First-principles data

Compound & Symmetry & Case & Method & Remark & Result \\
\hline
trigonal Hf₄S₂Se₃Te₃ & P3m1, No. 156 & - & vdW-DF-cx & doubtful & density of electronic states g(E) within roughly 0.4 eV on either side of the Fermi level 0.187 states/eV per atom \\
Mg2Cd2ZnHgTe6 & C2 & -0.5% biaxial strain in the (100) plane & PBE+D3(BJ) & - & directionally averaged hole effective mass (harmonic mean) 0.177 m₀ \\
rhombohedral Gd₂MnAlO₆ & R3̄, No. 148 & - & PET-OMat-S (machine-learned potential) & - & cell volume per atom 11.2 Å3/atom \\
trigonal Sn₄S₃SeTe₄ & P3m1, No. 156 & - & DFT (LDA) & - & calculated energy gap 0.00 eV \\